Relaxed structures from a DFT study of the gas-phase protolysis MoCp2Cl2 + HI → MoCp2ClI + HCl

They can include metastable forms and fragments. Learned potentials proposed many of the starting structures.

A free molecule (10 C, 1 Cl, 10 H, 1 I and 1 Mo atoms, singlet), relaxed in ωB97X-D3(BJ):
23
pbc="F F F"
Mo -0.029 -0.089 -0.442
C -2.162 -0.939 0.073
H -3.03 -0.559 -0.461
C -1.625 -0.411 1.255
H -2.032 0.423 1.826
C -0.433 -1.151 1.564
H 0.202 -1.003 2.436
C -0.22 -2.118 0.559
H 0.587 -2.845 0.508
C -1.285 -1.961 -0.395
H -1.409 -2.527 -1.314
C 0.866 1.261 1.073
H 0.646 1.174 2.133
C 1.951 0.626 0.384
H 2.694 -0.051 0.801
C 1.935 1.131 -0.949
H 2.625 0.852 -1.74
C 0.841 2.006 -1.092
H 0.53 2.473 -2.023
C 0.145 2.084 0.146
H -0.723 2.706 0.354
Cl -1.364 0.549 -2.378
I 1.29 -1.63 -2.32

The products' complex (10 C, 2 Cl, 11 H, 1 I and 1 Mo atoms, singlet), relaxed in ωB97X-D3(BJ):
25
pbc="F F F"
Mo 0.102 0.428 -0.31
C -0.92 -0.716 -2.085
H -0.383 -0.991 -2.988
C -0.965 -1.477 -0.874
H -0.533 -2.462 -0.713
C -1.767 -0.729 0.04
H -2.062 -1.066 1.031
C -2.159 0.506 -0.582
H -2.771 1.296 -0.15
C -1.658 0.473 -1.906
H -1.737 1.277 -2.632
C 0.593 -0.412 1.834
H 0.388 -1.447 2.105
C 1.797 0.06 1.29
H 2.674 -0.543 1.073
C 1.633 1.445 0.99
H 2.37 2.081 0.505
C 0.33 1.855 1.429
H -0.086 2.857 1.36
C -0.308 0.7 1.935
H -1.318 0.667 2.339
Cl 1.952 -3.44 0.299
Cl 0.44 2.49 -1.57
I 2.242 -0.387 -1.858
H 2.147 -2.467 -0.563
